Calculated properties

insertion MoCl5(g) + SiF2(g) → Mo(SiClF2)Cl4(g)
functional: ωB97X-D3(BJ)
product Mo-Cl distance for the bond that was broken: 3.03 angstrom
Mayer's bond order for the ruptured molybdenum-chlorine bond in the reaction product: 0.21
length of the newly formed Mo–Si bond in the product: 2.48 angstrom
Mayer bond index for the Mo-Si bond formed in the product: 0.91
length of the newly formed Si–Cl bond in the product: 2.04 angstrom
Mayer bond index for the Si-Cl bond formed in the product: 1.14

gaseous MoCl6, name: molybdenum hexachloride
functional: ωB97X-D3(BJ)
centre-to-ligand Mo–Cl distance: 2.264 angstrom
minimum Cl-Mo-Cl angle: 90 °
largest chlorine–molybdenum–chlorine bond angle: 180 °

the gas-phase ligand exchange MoCl5 + BH3 → MoHCl4 + BH2Cl
functional: ωB97X-D3(BJ)
reacting Mo-Cl bond length in reactant 1: 2.28 angstrom
Mayer bond order of the first reactant's reacting molybdenum–chlorine bond: 1.13
q(Mo) (Hirshfeld, reactant 1): 0.65 e
length of the boron–hydrogen bond that reacts in the second reactant: 1.20 angstrom
Mayer bond index for the B-H bond that reacts in the second reactant: 0.98
q(B) (Hirshfeld, second reactant): 0.18 e

the transition state of the gas-phase silylation MoCl4 + SiH2Cl2 → Mo(SiHCl2)Cl3 + HCl, triplet path
functional: ωB97X-V
r(Mo–Cl) for the bond being broken: 2.51 angstrom
order of the breaking molybdenum-chlorine bond from Mayer analysis: 0.69
r(H–Si) for the bond being broken: 1.86 angstrom
order of the breaking hydrogen-silicon bond from Mayer analysis: 0.24
d(Mo–Si) of the forming bond: 2.70 angstrom
BO_Mayer(Mo–Si) of the forming bond: 0.66